DFT results

Compound; System; Theory; Remark; Stable charge across the gap of amorphous InGa3Zn2O8 [e]
O vacancy in the vicinity of the a-InGa3Zn2O8/a-HfO2 interface; 0.7 Å into the amorphous InGa3Zn2O8 from interface 2; hybrid DFT (HSE06); "one site in one model; shallow levels aren't counted; a lower structure may be missing"; 2
interstitial H near the interface of amorphous Al2O3 on amorphous InGa3Zn2O8; 5.7 Å into the amorphous Al2O3 from interface 2, bonded to 1 O at charge +1, bonded to 2 Al at charge -1; DFT (r2SCAN); "one site in one model; shallow levels aren't counted"; 1